Within PBEsol ΔSCF on r²SCAN+rVV10 geometries, a Co atom (bonded to 7 C, and to Al of the surface) of intact adsorbed CoCp(CO)2 on clean AlN(10-10) (at a coverage of 1.08/nm²) (remark: its lab check passed, but had no case like this; its calibration, in a metal, may not carry over; less sure for a transition metal in a compound) is found to have a core-level Co 2p3/2 binding energy (from the vacuum level of the adsorbate-free surface, calibrated to one measured line) of 785.50 eV.

A surface Co atom (bonded to 9 Co, and to O of the adsorbate; 0.1 Å above the adsorbate-free surface's top heavy atom; one of 2 alike) beside intact adsorbed EtCOOH on bare Co(0001) surface (at a coverage of 1.19/nm²) was studied in RPBE ΔSCF on r²SCAN+rVV10 geometries (remark: its lab check passed, but had no case like this; its calibration, in a metal, may not carry over; about the mean of a spin-split line), where its core-level Co 2p3/2 binding energy (from the Fermi level, calibrated to one measured line) equals 778.04 eV.

A surface Co atom (bonded to 7 Si, and to Al of the adsorbate; 0.5 Å below the adsorbate-free surface's top heavy atom) beside reacted AlMeCl2 (split into AlCl2 (on Co) and CH3 (on Si)) on bare CoSi2(111) slab whose topmost trilayer is Si–Co–Si (at a coverage of 0.91/nm²) was studied in PBEsol ΔSCF on r²SCAN+rVV10 geometries (remark: its lab check passed, but had no case like this; its calibration, in a metal, may not carry over; other products may be lower), where its core-level Co 2p3/2 binding energy (from the Fermi level, calibrated to one measured line) equals 778.53 eV.

A Co atom (in C2CoNO3; bonded to N and 2 C, and to O of the surface) of the adsorbed product of the step Co(CO)3(NO) → Co(CO)2(NO)* + CO on α-cristobalite SiO2 (101) with silanol number αOH = 4.9 nm⁻² (single silanols) (at a coverage of 0.61/nm²) was studied in HSE06 ΔSCF on r²SCAN+rVV10 geometries (remark: its lab check passed, but had no case like this; its calibration, in a metal, may not carry over; the product may have lower forms; less sure for a transition metal in a compound), where its core-level Co 2p3/2 binding energy (from the vacuum level of the adsorbate-free surface, calibrated to one measured line) equals 786.26 eV.

A Co atom (in C11H10Co2O5; bonded to 5 C, and to Cu of the surface) of the adsorbed product of the step CCTBA → CO* + C11H10Co2O5* (CCTBA dissociates at its Co-C bond) on bare Cu(111) (coverage 1.14 per nm²) was studied in RPBE ΔSCF on r²SCAN+rVV10 geometries (remark: its lab check passed, but had no case like this; its calibration, in a metal, may not carry over; the product may have lower forms; less sure for a transition metal in a compound), where its core-level Co 2p3/2 binding energy (from the Fermi level, calibrated to one measured line) equals 779.58 eV.

Within HSE06 ΔSCF on r²SCAN+rVV10 geometries, a Co atom (in C11H10Co2O5; bonded to 5 C and Co) of the adsorbed product of the step CCTBA → CO* + C11H10Co2O5* (CCTBA dissociates at its Co-C bond) on bare monoclinic HfO2(-111) (coverage 0.76 per nm²) (remark: its lab check passed, but had no case like this; its calibration, in a metal, may not carry over; the product may have lower forms; less sure for a transition metal in a compound) is found to have a core-level Co 2p3/2 binding energy (from the vacuum level of the adsorbate-free surface, calibrated to one measured line) of 785.93 eV.